First-principles data

the gas-phase reaction Ga(OtBu) → Ga + OtBu | PBE0-D3(BJ) (remark: not checked against measurements) | bond dissociation enthalpy at 298 K 387.7 kJ/mol | reaction entropy at 298 K and 1 bar 116 J/(mol K)
gas-phase reaction Mn(MeCp)(CO)3 → Mn(CO)3 + MeCp | PBE0-D3(BJ) (remark: not checked against measurements; a ground state's spin is unsure) | bond dissociation enthalpy at 298 K 430.4 kJ/mol | reaction entropy at 298 K and 1 bar 244 J/(mol K)